Simulation summary

According to PET-OMAD-S+D3(BJ) (machine-learned potential), AlVSe4 (I-4) has an E_f of -0.42 eV/atom.